## Rb2FeSi2O6 (C222_1)
r2SCAN meta-GGA results
highest spin moment of any atom: 3.580 μ_B

## MgCoTi2O6 (R3), +2.4% uniaxial strain along [1-100]
DFT (PBE) results
highest spin moment of any atom: 2.489 μ_B
elastic strain energy: 3.657 meV atom⁻¹
uniaxial normal stress (compression negative): 4.919 GPa

## ZrNiGe (Pnma)
DFT (PBE) results
highest spin moment of any atom: 0.000 μ_B

## Cs2NiP2 (Cmcm)
DFT (PBE) results
highest spin moment of any atom: 0.000 μ_B

## Sb2FeGaO6 (R3), -2% biaxial strain in the (0001) plane
DFT (PBEsol) results
highest spin moment of any atom: 3.908 μ_B
elastic strain energy: 9.500 meV atom⁻¹
average in-plane normal stress (+ tensile, − compressive): -6.017 GPa

## La2CoVO6 (P2_1/c)
PBE+U results
highest spin moment of any atom: 2.690 μ_B

## RbNiPbO4 (Pnma)
PBE+U results
highest spin moment of any atom: 1.980 μ_B

## La2MoN2O2 (P-6m2), at 2.5 GPa
HSEsol results
highest spin moment of any atom: 0.892 μ_B

## Lu2Fe2In (P4/mbm)
DFT (PBE) results
highest spin moment of any atom: 1.890 μ_B

## CdCl2-type NiCl2 (R-3m), at 1.5 GPa
LDA+U results
highest spin moment of any atom: 1.546 μ_B
lab value: NiCl2 (CdCl2 type, R-3m) at ambient pressure: ordered moment = 2.11 μB (for Ni)

## Zr4Co2B (Fd-3m)
DFT (PBE) results
highest spin moment of any atom: 0.000 μ_B

## LaMnSO6 (C2/c)
PBE+U results
highest spin moment of any atom: 3.860 μ_B